SiS2-type beryllium chloride, biaxially strained by +2.4% in the (001) plane by rVV10 -> hole mass (harmonic mean over directions) 3.044 m_e, energy relative to the unstrained cell 1.431 meV/atom, mean in-plane stress, positive in tension 0.554 GPa
strontium tungstate (SrWO4) (space group I41/amd, No. 141) by r2SCAN -> calculated smallest direct gap 5.063 eV
Al4AuMn (space group I422, No. 97) by r2SCAN -> density of states within about 0.2 eV of the Fermi level 0.337 states/eV per atom, spin polarisation near the Fermi level 8.34 %, largest spin moment on one atom 2.791 μB
F4LiMgRb (space group P4/mmm, No. 123), external pressure of 2 GPa by PBEsol -> volume 14.2 Å³/atom
CuIn2 (space group P-3m1, No. 164) by r2SCAN -> density of states within about 0.2 eV of the Fermi level 0.324 states/eV per atom, mean Fermi velocity 11.48 10⁵ m/s
MoS8TiZr2 (space group P2/m, No. 10) by rev-vdW-DF2 -> density 4.034 g/cm³, mean distance to the nearest neighbour 2.463 Å, lattice constant a 6.019 Å, lattice constant b 3.465 Å, lattice constant c 11.50 Å, β of the conventional cell 90.22 °
ordered MgSe0.25Te0.75 (space group P3m1, No. 156), biaxially strained by -0.75% in the (0001) plane by HSE06@PBE -> calculated band gap 2.69 eV
lithium lanthanum tungstate (LiLaW2O8) (space group I-4, No. 82), biaxially strained by -3% in the (001) plane by PBE -> calculated smallest direct gap 4.119 eV